Simulation summary

| compound | case | functional | remark | incorporation energy of ½Cl$_{2}$ into the O vacancy (initial charge 0, final charge +1, Fermi energy at the CBM, negative if exothermic) [eV] | incorporation energy of ½Cl$_{2}$ into the O vacancy (initial charge +2, final charge +1, Fermi energy at the CBM, negative if exothermic) [eV] |
|---|---|---|---|---|---|
| chlorine substituting for oxygen in amorphous InGaZnO$_{4}$ | at the oxygen site bound to gallium at 1.83 and 1.85 Å and to zinc at 1.96 Å before defect formation | HSE06 (relaxed in HSE06) | a learned potential made the glass; not checked against measurements; one site in one model | -1.89 | -1.97 |